4H-silicon carbide (P6$_3$mc, #186), Mg$_\text{Si}$-Si$_\text{C}$ complex, polytype 4H, total charge Q = -1, local symmetry C_3v by r2SCAN → mean distance from Mg to 3 C neighbours (for the defect's Mg) 2.032 Å, net spin moment 1 μB